C6H7NSe3 [P2_1/m] by rVV10 (remark: without LO-TO splitting) → highest zone-center phonon 3097 cm⁻¹
CaAuHg3 [I4mm] by PET-OMat-S (machine-learned potential) (remark: without LO-TO splitting) → highest zone-center phonon 147 cm⁻¹
Nb2Au4Cd3 [P-3m1] by PBEsol (remark: without LO-TO splitting) → highest zone-center phonon 162 cm⁻¹
SrMg2InGe [I4mm] by PET-MAD-S 1.6 (machine-learned potential) (remark: without LO-TO splitting) → highest zone-center phonon 268 cm⁻¹
La3Pt2AuIn3 [P-62m] by HSE06 (remark: without LO-TO splitting) → highest zone-center phonon 149 cm⁻¹
C10H4Br2N4S4 [P2_1/c], at a pressure of 4 GPa by rVV10 (remark: without LO-TO splitting) → highest zone-center phonon 3195 cm⁻¹
C4H4N8 [P2_1/c], at a pressure of 2 GPa by r2SCAN+D3(BJ) (remark: without LO-TO splitting) → highest zone-center phonon 3318 cm⁻¹
Fe2NiSn [P4/mmm] by r2SCAN (remark: without LO-TO splitting) → highest zone-center phonon 261 cm⁻¹